1. ordered Mg0.25Zn0.75S0.5Se0.5 (space group P3m1), copper dopant on a zinc site (CuZn) (next to 4 Se), 1 out of 12: WC (remark: doubtful: it includes the strain energy of another functional's geometry) substitution energy 1.67 eV
2. rocksalt strontium selenide, sulfur dopant on a selenium site (SSe), 1 out of 16: vdW-DF-C09 (remark: doubtful: it includes the strain energy of another functional's geometry) substitution energy -0.33 eV
3. ordered Hf0.25Zr0.75C (space group Cmmm), yttrium dopant on a hafnium site (YHf), -2.4% (110) epitaxial strain, dopant fraction 1/4: PBEsol substitution energy 2.20 eV
4. CsCl-type MnZn, aluminum dopant on a zinc site (AlZn), 1 out of 16: MACE-MPA-0 (machine-learned potential) substitution energy -0.55 eV
5. ScPO4 (space group I-4), Pb substituting for Sc, 1 in 4: PBE substitution energy 7.56 eV
6. rhombohedral antimony triiodide, zinc dopant on an antimony site (ZnSb), 1 out of 8: rev-vdW-DF2 substitution energy 0.47 eV
7. ordered Ge0.75Si0.25 (space group P-4m2), indium dopant on a silicon site (InSi), 1 out of 16: PET-OMat-S (machine-learned potential) substitution energy 0.64 eV
8. iridium monosilicide (IrSi) (space group P213), palladium dopant on an iridium site (PdIr), 1 out of 16: r2SCAN (remark: doubtful) substitution energy 0.16 eV
9. Ti5Al2C3 (space group R-3m), Nb substituting for Ti (site 1 of 3), 1 in 20: PET-OMat-S (machine-learned potential) substitution energy 0.39 eV
10. Cd2Mn3Te5 (space group Cm), antimony dopant on a tellurium site (SbTe) (site 4 of 5), 1 out of 15: r2SCAN (remark: not the ground state; doubtful: it includes the strain energy of another functional's geometry) substitution energy 1.51 eV
11. monoclinic NbTe2 (space group C2/m), Ta substituting for Nb (site 1 of 2), 1 in 9: r2SCAN+D3(BJ) substitution energy 0.40 eV
12. ordered K₀.₅Na₀.₅MgF₃ (space group P4/mmm, tetragonal), Rb on the K site, 1 out of 4: PBE (remark: doubtful: it includes the strain energy of another functional's geometry) substitution energy 0.23 eV